Calculated properties

At the HSE06 ΔSCF on r²SCAN+rVV10 geometries level, a surface Ga atom (bonded to 3 O, and to O of the adsorbate; 1.5 Å below the adsorbate-free surface's top heavy atom) beside the adsorbed product of the step O-Ta(NtBu)(NEt2)2* + H2O → O-Ta(NtBu)(NEt2)(OH)* + HNEt2 (earlier: Ta(NtBu)(NEt2)3 binds at O-H and loses NEt2 as HNEt2) on amorphous InGaZnO4 with 6.9 OH groups/nm² (adsorption density 0.86 nm⁻²) (remark: its lab check passed, but had no case like this; one small patch, and a learned potential made the glass; the surface is metastable, as it has a lower form; the product may have lower forms) shows a XPS chemical shift of Ga 2p3/2 from the substrate component of 0.56 eV.
At the PBEsol ΔSCF on r²SCAN+rVV10 geometries level, a Ga atom (bonded to 2 C, and to O of the surface) of intact adsorbed GaMe3 on clean a-Al2O3 slab (adsorption density 0.90 nm⁻²) (remark: not checked against measurements; one small patch, and a learned potential made the glass; partly dissociated, with a bond stretched by over 18%; at best metastable, as a reacted form is lower) shows a Ga 2p3/2 binding energy shift relative to Ga bonded to 3 C in gas-phase trimethylgallium of 0.04 eV.
According to PBEsol ΔSCF on r²SCAN+rVV10 geometries, a Ga atom (in C2H6Ga; bonded to 2 C, and to 2 N of the surface) of the adsorbed product of the step N-H* + GaMe3 → N-GaMe2* + CH4 on NH-terminated TiN(111) (1 ML of NH on the sites of the next N layer) (adsorption density 1.08 nm⁻²) (remark: not checked against measurements; an idealized termination; the product may have lower forms; the hole is probably overscreened in this small cell) has a work-function-corrected Ga 2p3/2 core-level shift relative to Ga bonded to 3 C in gaseous GaMe3 (adsorbate-free surface Φ added) of -3.61 eV.
At the PBEsol ΔSCF on r²SCAN+rVV10 geometries level, a surface Ga atom (bonded to 3 N, and to 2 F of the adsorbate; level with the adsorbate-free surface's top heavy atom) beside intact adsorbed MoF6 on bare GaN(10-10) (coverage 1.01 per nm²) (remark: its lab check passed, but had no case like this) shows a XPS chemical shift of Ga 2p3/2 from the substrate component of 1.10 eV.